crystal  symmetry  case  functional  remark  result
SnSr4P  P4/mmm  -  HSE06 hybrid DFT  doubtful: it includes the strain energy of another functional's geometry  formation energy per atom -0.76 eV atom⁻¹
TaHfTe  P4/nmm  -  DFT-LDA  -  calculated electronic band gap 0.00 eV
Rb2KVOF5  I4mm  Ba substituting for Rb, 1 in 6  WC  -  calculated largest E_g near the Fermi energy 2.953 eV; calculated energy separation between the highest filled and lowest empty states 0.000 eV
Bi4Se3SCl4  Pm  -  rev-vdW-DF2  -  V/N 27.6 A^3/atom
Ta6Fe7  R-3m  (10-11) surface, 12.3 Å film  PET-OMat-S (machine-learned potential)  -  surface energy σ 2.87 J/m2
AgRbCl3  C2/c  -  r2SCAN meta-GGA  -  V/N 29.8 A^3/atom
Ag4Pt4ScY3  Cm  -  HSE12+SOC  -  DOS within ~0.4 eV of E_F 0.367 states/eV per atom
AcHO2(010) slab  P2_1/m  t_film = 12.2 Å  r2SCAN meta-GGA  -  EA 0.92 eV
Zn5Cd2S5Se2  R3m  point defect V(Zn)⁰ (site 1 of 5), 42-atom simulation cell, with respect to the elemental phases  DFT (PBEsol)  -  defect formation enthalpy ΔH_f 3.94 eV
W2Ta3N5  P-6m2  point defect V(N)⁰ (site 3 of 3), 40 atoms/cell  r2SCAN meta-GGA  -  DOS within ~0.4 eV of E_F 0.376 states/eV per atom
body-centered tetragonal indium  -  substitutional vanadium atom, 1 out of 32  HSE06 hybrid DFT  -  DOS within ~0.4 eV of E_F 0.406 states/eV per atom; near-E_F spin polarization 3.76 %; total spin moment per cell 3.468 μ_B; maximum local spin moment 3.263 μ_B
PbGe2Br6  -  sheet  HISS  -  EA 3.96 eV